1. the aqueous cleavage of the Sc-N bond of ScF2(H2O)-NHSc(OH)2(H2O) (a cluster model of ScN) by HCl, 3 further explicit waters, etchant at 1 mol/L, its parts already together, a path on which the metal first binds the new group: LC-ωPBE-D3(BJ)/SMD//B3LYP-D4 (remark: this method missed its lab check; the change with temperature is unreliable; the metal has fewer neighbors than in many solids, so may react far more easily than its film; the metal may hold too few waters; ωB97M-V's barriers on metals are below measured ones; forms with a further bridge, which can be much lower, were left out) log₁₀(k_TST/s⁻¹) per bond (80 °C, [preassociated etchant] = 1 M) 4.4
2. α-cristobalite SiO2(101) surface with 4.9 single silanol groups per nm², band of the O-H stretch of OH bonded to Si (the lower in wavenumber of 2 such; 2 modes per cell) at the reacting site after the step O-HfCl3* + Me2NNH2 → O-HfCl2(NHNMe2)* + HCl (earlier: HfCl4 binds at O-H and loses Cl as HCl), 1.6 nm² supercell: rev-vdW-DF2 (remark: the product may have lower forms) average length of the bonds undergoing the stretching vibration 0.973 Å
3. elementary step CH3* + O* → CH2* + OH* on Ir(100): RPBE//rev-vdW-DF2 (remark: not checked against measurements) surface reaction energy ΔE, each adsorbate in its own cell -0.43 eV
4. hydroxylated bixbyite In2O3(111) (3.4 bridging OH per nm²) with adsorbed SiHCl3, adsorbed as the whole molecule, 0.56 per square nanometre: r2SCAN+rVV10 E_def(surface) 0.92 eV, adsorbate contribution to the deformation energy 2.83 eV, adsorbate-surface interaction energy E_int at the adsorbed geometry -5.24 eV, ΔE_c,nl on adsorption (nonlocal dispersion term) -0.43 eV, change in zero-point energy upon adsorption 0.04 eV, highest harmonic wavenumber of the adsorbate 2072 cm^-1
5. C on Si's site near the interface of Si3N4 on Si(001), 3.8 Å into the Si from interface 1: DFT (r2SCAN) (remark: one site in one model; shallow levels aren't counted) charge state of lowest formation energy over the whole Si band gap 0.00 e
6. Rh(111) (clean), band of the in-plane vibration of H bonded to three Rh (the higher in wavenumber of 2 such; one mode per cell) at the reacting site before the step OMe* + H* → MeOH (earlier: MeOH dissociates at a bond to H), 1.0 nm² supercell: rev-vdW-DF2 (remark: such values missed their lab check in r2SCAN+rVV10) harmonic vibrational frequency 807 cm^-1
7. rock-salt MgO, interstitial As, q = -1, n_def = 1 × 10²⁰ cm⁻³, no scattering by free carriers: HSE06 (partly with r2SCAN force constants) + T-matrix and Boltzmann transport (remark: the same calculation in r2SCAN missed its lab check on dopants that give free carriers; the defect's scattering is probably a little low) mean defect scattering rate of 2 THz phonons 35 ns⁻¹, mean defect scattering rate of 3 THz phonons 490 ns⁻¹, mean defect scattering rate of 4 THz phonons 770 ns⁻¹, mean defect scattering rate of 6 THz phonons 330 ns⁻¹, mean defect scattering rate of 8 THz phonons 260 ns⁻¹, mean defect scattering rate of 12 THz phonons 350 ns⁻¹
8. amorphous InZnO_x (In/Zn = 1/1), O atom (bonded to 3 In and 1 Zn; 3.93 Å from the defect) at interstitial H (charge +1; as a hydroxyl; nearest metals In at 2.6 Å, In at 2.7 Å, In at 2.7 Å, In at 2.8 Å and In at 2.9 Å): LAK on r2SCAN geometries (remark: such values missed their lab check; a learned potential made the glass) ¹⁷O quadrupole coupling constant (C_Q) -2.29 MHz
9. a-InGaZnO (In:Ga:Zn = 5:1:6), O atom (bonded to 2 In and 2 Zn; 3.25 Å from the defect) at an O vacancy (charge +2; the missing O was bonded to 2 In and 2 Zn; nearest metals Zn at 2.2 Å, In at 2.2 Å, Zn at 2.6 Å, In at 2.6 Å and Ga at 3.3 Å): DFT (r2SCAN) (remark: not checked against measurements; a learned potential made the glass; without the cell's charged background, about 0.2 eV higher per unit of positive charge; with the core hole its sign may differ) initial-state chemical shift of the O 1s binding energy from its mean in the defect-free film 0.19 eV, defect-induced initial-state shift in the O 1s binding energy of the same atom 0.15 eV
10. one H2O molecule on free-standing monolayer 1H-MoS2 with a hole of one ring (three Mo and three S columns): r2SCAN+rVV10 (remark: r2SCAN+rVV10 missed its lab check on the few such cases measured; the empty sheet may be in a higher spin state; one such state, which may not be the lowest) energy of the chemisorbed state relative to the free gas molecule -1.93 eV
11. zinc-blende GaSb, Ni atom occupying a Ga lattice site, N↑ − N↓ equivalent to 2 μB at q = -1 and 1 μB at q = -2: HISS (remark: this method missed its lab check) double acceptor level (-1/-2) above E_v 0.65 eV, double acceptor level (-1/-2) below E_c 0.43 eV
12. inward C diffusion at the FM Ni(111) surface, 2.1 × 10¹⁴ C atoms/cm², migration from the most favorable site no deeper than 2.15 Å to the most favorable one 2.15–4.3 Å deep: rev-vdW-DF2 + harmonic transition-state theory (remark: this method missed its lab check) log₁₀(k/s⁻¹) at 200 °C -10.9, log₁₀(k/s⁻¹) at 300 °C -6.8, log₁₀(k/s⁻¹) at 400 °C -3.8
13. reactant complex of the gas-phase oxygen transfer TaHCp2 + N2O → TaH(O)Cp2 + N2, in the S = 1 spin state: PW6B95-D3(BJ)//ωB97X-D3(BJ) (remark: not checked against measurements; strong spin-orbit coupling is left out) enthalpy minus the summed enthalpies of the isolated reactants, all at 298 K -47.1 kJ mol⁻¹
14. P substituting for Mo at the coincidence interface of tetragonal MoSi2(110) with Ru(0001), one solute atom per 1.24 nm², matched at 7:19 surface cells, rotated by 4.2°, Ru strained by 1.6% and 1.3%: DFT (r2SCAN) (remark: not checked against measurements; an idealized interface, with no sites tried inside the Ru; the conductor would break within itself first) surface segregation energy of the solute from a substitutional site in bulk MoSi2 to the Ru fracture surface, negative when segregation is favorable -6.65 eV
15. a-InGaZnO4 (cooling rate 3 K/ps), O atom (bonded to 1 In, 1 Ga and 1 Zn; 3.32 Å from the defect) at an O vacancy holding one H (charge +1; as H on metal; the missing O was bonded to 1 In, 1 Ga and 1 Zn; nearest metals Ga at 1.9 Å, Zn at 1.9 Å, In at 2.2 Å, Ga at 3.5 Å and Ga at 3.5 Å): DFT (r2SCAN) (remark: not checked against measurements; a learned potential made the glass; without the cell's charged background, about 0.2 eV higher per unit of positive charge; with the core hole its sign may differ) initial-state chemical shift of the O 1s binding energy from its mean in the defect-free film -0.24 eV, defect-induced initial-state shift in the O 1s binding energy of the same atom 0.15 eV
16. the gas-phase abstraction Mo((CH3)3CN)2Cl2 + SiH3 → Mo((CH3)3CN)2Cl + SiH3Cl: PW6B95-D3(BJ)//ωB97X-D3(BJ) (remark: the same calculation in ωB97M-V missed its lab check on activation energies; the saddle lies below the separated products) doublet TS enthalpy relative to isolated reactants (T = 298 K) -46.4 kJ mol⁻¹